Calculated properties

With rev-vdW-DF2//r²SCAN+rVV10, we obtain for HfCl4 adsorbed on a full inhibitor layer of bis(dimethylamino)dimethylsilane (bound by SiMe2(NMe2)2 + H* → SiC4H12N* + C2H7N; 2.1 per nm²), less one molecule per cell, on amorphous SiO2 with 4.1 OH/nm² (1.45 nm² of surface per supercell) (remark: not checked against measurements; one patch of a glass that a learned potential made; the reference layer relaxed to a lower form; the slab has a lower form) an adsorption energy for molecular (undissociated) adsorption, negative if favorable of -0.82 eV.
With HSE06 ΔSCF on r²SCAN+rVV10 geometries, we obtain for a C atom (in CH3; bonded to 3 H, and to Si of the surface) of reacted AlMe3 (split into C2H6AlF (with F from the slab, with no bond to the surface) and CH3 (on Si)) on β-Si3N4(0001) with 6.0 F and 6.0 NH per nm² (at a coverage of 0.67/nm²) (remark: not checked against measurements; other products may be lower) a C 1s CLS (reference: C bonded to 3 H and Al in TMAl gas) of 0.39 eV.